Calculations on CuSn2Y [P21/m] with DFT-r2SCAN yield a magnetic moment of 0.0 μB per atom.